First-principles data

compound & symmetry & system & method & remark & electron effective mass m* [m_0] & lab value \\
\hline
cubic lanthanum aluminium oxide & - & - & rSCAN & - & 0.55 & - \\
H₁₂CuSnN₂O₆ & P-1, No. 2 & +3% biaxial strain in the (100) plane, other dimensions held & r2SCAN+D3(BJ) & doubtful & 3.67 & - \\
TaVO₅ & P2/m, No. 10 & on the lattice of TaNbO5 & r2SCAN meta-GGA & doubtful & 0.88 & - \\
Rb₂CuSbCl₆ & Fm-3m, No. 225 & - & DFT-LDA & - & 0.35 & - \\
NbVO₅ & Cm, No. 8 & -3.6% biaxial strain in the (001) plane & GGA-PBE & - & 1.85 & - \\
In₃Ga₄AlS₈ & P3m1, No. 156 & - & DFT-LDA & - & 0.17 & - \\
rhodochrosite (MnCO3) & R-3c & -1.5% biaxial strain in the (10-10) plane, other dimensions held & LDA+U & - & 1.21 & - \\
defect chalcopyrite CdAl₂Te₄ & - & - & DFT-LDA & - & 0.30 & - \\
W4SSe7 & P3m1 & +2.4% biaxial strain in the (0001) plane, other dimensions held & rev-vdW-DF2 & - & 0.46 & - \\
CsCuO & I4/mmm, No. 139 & - & GGA-PBEsol & - & 0.36 & - \\
Mg₂Pb₃Se₅ & I4/mmm, No. 139 & +1.6% uniaxial strain along [100] & GGA-PBE & - & 0.22 & - \\
B2 caesium hydride & - & +2.25% shear strain between [110] and [001] & GGA-PBE & doubtful & 0.38 & - \\
vanadium dibromide & P-3m1, No. 164 & on the lattice of VI2 & PBE+D3(BJ) & - & 1.34 & - \\
InGa₃S₄ & P3m1, No. 156 & - & DFT-LDA & - & 0.55 & - \\
HfTiO4 & I41md & at 15 GPa & r2SCAN meta-GGA & - & 1.84 & - \\
titanium(IV) oxide & P3₂21, No. 154 & - & GLLB-SC & - & 1.40 & TiO2 (anatase, I41/amd): electron mass 1 m_e (approximate) \\